crystal; space group; case; functional; remark; result
Ba₅La₃S₈; R3̄m, #166; chlorine dopant on a sulfur site (next to 4 Ba and 2 La), 1 in 16; r2SCAN+D3(BJ)-ATM; -; substitution energy 0.74 eV
CeRu₂P₂(100) surface; I4/mmm, #139; 8.0 Å film; TASK; -; work function 3.49 eV
SnPt2S6; C2/m; -; HSE06+D3(BJ); -; theoretical band gap 1.88 eV
Rb2CdCl2Br2; I4/mmm; (001) surface, 8.4 Å film; HSE06 hybrid DFT; -; theoretical band gap 4.14 eV
tantalum disilicide; P3₁12, #151; magnesium dopant on a tantalum site, 1 in 9; r2SCAN meta-GGA; -; substitution energy 2.74 eV
Ag₂Cu₂AlInGa₂Se₄Te₄; C2, #5; -; DFT (PBEsol); doubtful: the gap is so narrow that the bands may be inverted; hole mass (harmonic mean over directions) 0.189 m_e
Fe3Ge; Pm-3m; Cd substituting for Fe, 1 in 24; DFT-LDA; -; "density of states within about 0.4 eV of the Fermi level 1.058 states/eV per atom; spin polarisation near the Fermi level -56.00 %; net spin moment of the cell 45.72 μB; largest spin moment on one atom 2.083 μB"
Ag₂TeS₃; Cc, #9; -; r2SCAN meta-GGA; doubtful; hole mass (harmonic mean over directions) 1.681 m_e
KAuCdS₂(010) surface; P2/c, #13; 10.7 Å film; PET-OMat-S (machine-learned potential); -; surface energy 0.38 J/m2
ZrTiZn₄; F4̄3m, #216; neutral vacancy on the zinc sublattice, 24-atom cell; v2-sregTM; doubtful; net spin moment of the cell 8.793 μB
La₂Au₆Al; P3̄m1, #164; neutral gold self-interstitial, 27-atom cell, from the pure elements; HSE06 hybrid DFT; doubtful: it includes the strain energy of another functional's geometry; formation energy 0.84 eV
C₃NH₅Br; -; nanosheet; DFT (PBEsol); -; "theoretical widest gap near the Fermi level 3.852 eV; theoretical gap between filled and empty levels 3.852 eV"
In₅Ga₂P₃Sb₄; Cm, #8; neutral vacancy on the gallium sublattice (site 2 of 2), 42-atom cell; r2SCAN meta-GGA; -; "mean outward shift of the defect site's first shell of neighbours -0.502 Å; largest shift of a host atom 2.166 Å"
Ca2CuFeO3Se; P4/nmm; (100) surface, 3.8 Å film; HSE03; -; net magnetic moment 0.60 μB/atom
Ti₅Se₄; I4/m, #87; phosphorus dopant on a selenium site, 1 in 12; MACE-MPA-0 (machine-learned potential); -; substitution energy 0.20 eV
GaAl3N3As; P3m1; neutral As vacancy, 32-atom cell; DFT (PBEsol); -; density of states within about 0.4 eV of the Fermi level 0.133 states/eV per atom
SnZnS₂; Cm, #8; nanosheet, 2 layers; r2SCAN+D3(BJ)-ATM+SOC; -; hole mass (harmonic mean over directions) 1.626 m_e
KAgRuF6; P312; neutral H interstitial, 27-atom cell; LC-ωPBE; doubtful; theoretical widest gap near the Fermi level 5.732 eV
Hf₄Ti₂Al₃C₃; C2/c, #15; boron dopant on a carbon site (site 2 of 2), 1 in 6; r2SCAN-L; -; density of states within about 0.4 eV of the Fermi level 0.398 states/eV per atom
HfNb₃CN₂; Imm2, #44; -; DFT (PBEsol); -; volume 12.3 Å³/atom
SbP₅(001) surface; P2₁/m, #11; 16.3 Å film; SevenNet-l3i5 (machine-learned potential); -; surface energy 0.22 J/m2
RbSnTe2S; P-1; -; optB88-vdW; doubtful; hole mass (harmonic mean over directions) 0.496 m_e
CuInSn(112̄0) surface; R3̄m, #166; 8.9 Å film; MS0; -; work function 4.28 eV
Bi₂Se₃O₁₀; C2/c, #15; -; TASK; -; "theoretical widest gap near the Fermi level 4.958 eV; theoretical gap between filled and empty levels 4.958 eV"